{"formula": "interstitial hydrogen in amorphous indium gallium oxide (In:Ga = 1:2)", "case": "sample #7, 180 atoms", "xc": "HSE06 (relaxed in HSE06)", "remark": "a learned potential made the glass; not checked against measurements; the RPA puts such levels lower in energy", "transition level below conduction band (+1/-1, between each charge's most stable site, counting only the hydride at -1) [eV]": -0.66, "transition level below conduction band (+1/-1, between each charge's most stable site) [eV]": -0.47}
{"formula": "a-InGaZnO (In:Ga:Zn = 4:1:1) with one O atom replaced by F", "case": "fourfold O site in the pristine host, with Zn at 2.02 Å and In at 2.16, 2.16 and 2.39 Å", "xc": "HSE06", "remark": "a learned potential made the glass; not checked against measurements; one site in one model; in a larger cell the conduction band may take its electrons", "transition level below conduction band (+1/-1) [eV]": -0.82}
{"formula": "N on O's site in amorphous In-Ga-Zn oxide (In:Ga:Zn = 2:1:1)", "case": "mean over 3 sites with 3 In + 1 Zn around the replaced O", "xc": "HSE06", "remark": "a learned potential made the glass; not checked against measurements, and a related check on crystals missed; a single hole may be bound too weakly", "transition level below conduction band (0/-1) [eV]": 1.06, "transition level above valence band (0/-1) [eV]": 1.26}
{"formula": "interstitial O in amorphous InGaZnO4 of low density (4.75 g/cm³)", "case": "at a site where it rests at charge 0 as a peroxide ion, with O bonded to Ga at 1.91 Å, In at 2.21 Å, and O bonded to Zn at 2.06 Å, In at 2.22 Å", "xc": "HISS", "remark": "a learned potential made the glass; not checked against measurements, and a related check on crystals missed; a single hole may be bound too weakly; one site in one model; a lower form of another sort isn't counted", "transition level below conduction band (0/-1) [eV]": 1.12, "transition level below conduction band (-1/-2) [eV]": 1.75, "transition level above valence band (0/-1) [eV]": 1.93, "transition level above valence band (-1/-2) [eV]": 1.30}
{"formula": "O_i in a-In-Ga-Zn-O (In:Ga:Zn = 3:1:2)", "case": "at a site where it rests at charge 0 as a peroxide ion, with O bonded to Ga at 1.95 Å, Zn at 2.38 Å, and O bonded to Zn at 1.98 Å, In at 2.40 Å, In at 2.50 Å", "xc": "HSE06", "remark": "a learned potential made the glass; not checked against measurements, and a related check on crystals missed; the RPA puts such levels lower in energy; one site in one model; includes a lasting rearrangement of the glass", "transition level below conduction band (0/-2) [eV]": 0.64}
{"formula": "interstitial oxygen in amorphous indium zinc oxide (In:Zn = 1:3)", "case": "at a site where it rests at charge 0 as a peroxide ion, with O bonded to Zn at 1.94 Å, In at 2.17 Å, and O bonded to Zn at 1.98 Å, In at 2.24 Å, In at 2.63 Å", "xc": "HSE06", "remark": "a learned potential made the glass; not checked against measurements, and a related check on crystals missed; the RPA puts such levels lower in energy; one site in one model; includes a lasting rearrangement of the glass", "transition level below conduction band (0/-2) [eV]": 0.62}
{"formula": "interstitial O in amorphous In-Ga-Zn oxide (In:Ga:Zn = 10:1:1)", "case": "at a site where it rests at charge 0 as a peroxide ion, with O bonded to In at 2.13 Å, In at 2.20 Å, and O bonded to In at 2.14 Å, In at 2.29 Å, In at 2.47 Å", "xc": "DD-PBE0", "remark": "a learned potential made the glass; not checked against measurements, and a related check on crystals missed; a single hole may be bound too weakly; one site in one model", "transition level below conduction band (0/-1) [eV]": 1.01, "transition level below conduction band (-1/-2) [eV]": 1.11, "transition level above valence band (0/-1) [eV]": 1.79, "transition level above valence band (-1/-2) [eV]": 1.68}
{"formula": "interstitial hydrogen in amorphous indium gallium oxide (In:Ga = 2:1)", "case": "sample #4, 180 atoms", "xc": "DD-PBE0", "remark": "a learned potential made the glass; not checked against measurements", "transition level below conduction band (+1/-1, between each charge's most stable site, counting only the hydride at -1) [eV]": -0.54, "transition level below conduction band (+1/-1, between each charge's most stable site) [eV]": -0.37}